First-principles data

monoclinic hafnium dioxide, Li interstitial, charge 0, spin 1/2, about C1 symmetry, nucleus: Hf with 7 O at 2.05 to 2.26 Å, 5.62 Å from the atom with the most spin by HSE06 (remark: hardly checked against measurements for such a metal; this charge is never the stable one; the orbital term is left out, and may be large; the isotropic part lacks core polarization) => principal ¹⁷⁷Hf hyperfine value (smallest in size) 16.2 MHz, principal ¹⁷⁷Hf hyperfine value (middle in size) 17.2 MHz, principal ¹⁷⁷Hf hyperfine value (largest in size) 17.6 MHz